Computed values

crystal & space group & measured & theory & calculated E$_g$ [eV] \\
\hline
cadmium thiogallate & Fd-3m & CdGa2S4 (I-4): band gap = 3.44 eV (single crystal, photoelectric measurements) & DFT-HSE06 & 2.54 \\
sodium manganese trifluoride & Pm-3m & - & DFT-PBEsol & 1.11 \\